First-principles data

gallium aluminum arsenide GaAl₂As₃ [C222] | DFT (r2SCAN) | volume per atom: 23 Å^3/atom
beryllium silver tin telluride BeAg₂SnTe₄ [I4̄2m], +2.25% shear deformation between [100] and [001] | DFT (r2SCAN) | DOS near EF (about ±0.2 eV): 0.096 states/eV per atom | strain energy: 1.057 meV per atom | shearing stress: 0.501 GPa
SnHgCuAgTe₄ [I4̄] | DFT-PBEsol | softest optical mode frequency at q = 0 (negative if unstable): 29.06 1/cm
zinc selenide ZnSe [P3m1], (0001) biaxial strain, ε = +1% | DFT-PBEsol | strain energy: 1.799 meV per atom | half-trace of the in-plane stress tensor (compression negative): 1.273 GPa
Ag₅Cu₃ intermetallic [P4/mmm] | hybrid DFT (HSE06) | DOS near EF (about ±0.2 eV): 0.224 states/eV per atom
MnTlAl₂ intermetallic [I4/mmm] | hybrid DFT (HSE06) (remark: not the ground state) | calculated energy gap: 0.0 eV
SrNiAuGa intermetallic [R3m] | MACE-MPA-0 (machine-learned potential) | volume per atom: 22 Å^3/atom
ordered ZnS₀.₄Se₀.₂Te₀.₄ [R3m] | AK13 | calculated minimum vertical band gap: 1.599 eV